DFT results

[MACE-MPA-0 (machine-learned potential)] NiCu (Fdd2): energy relative to the P-6m2 ordering = 10.87 meV atom⁻¹
[PBE] Ni4Bi3Sb (P-3m1), P-3m1 order with 25% unlike pairs (remark: doubtful: it includes the strain energy of another functional's geometry): energy relative to the P-6m2 ordering = 0.153 meV atom⁻¹
[LDA] RhCu (Pmmn) (remark: doubtful: it includes the strain energy of another functional's geometry): energy relative to the P-6m2 ordering = -39.41 meV atom⁻¹